First-principles data

Calculations on nitrogen interstitial impurity at the Σ3 (111)[11̄0] symmetric tilt grain boundary of CsCl-type IrAl (1 solute atom per 0.62 nm²) with RPBE (remark: not checked against measurements) yield a lowest segregation energy relative to an interstitial site in bulk IrAl (negative = favored) of -2.22 eV.